[SOGGA] LiO8 (#2), Na dopant on a Li site (NaLi), 1-in-4 replacement: density of states within about 0.4 eV of the Fermi level = 0.305 states/eV per atom